First-principles data

Compound  Case  Method  Remark  O 1s BE (vs. E_vac of the adsorbate-free surface, one-point calibration to experiment) [eV]  Binding energy offset of the oxygen 1s photoemission peak from the substrate's own peak [eV]  Initial-state term of ΔEB(O 1s) relative to the substrate line [eV]  O 1s final-state shift vs. the substrate line [eV]
surface-hydroxylated m-HfO2(-111) (2.3 OH_t and 2.3 OH_br per nm²)  surface O atom (bonded to H and Hf, and to Ti of the adsorbate; accepting an H bond from O; 0.1 Å above the adsorbate-free surface's top heavy atom) beside intact adsorbed Ti(OiPr)4, adsorbate coverage of 0.57 per nm²  r2SCAN ΔSCF on r2SCAN+rVV10 geometries  its lab check passed, but had no case like this  536.57  1.36  0.41  0.95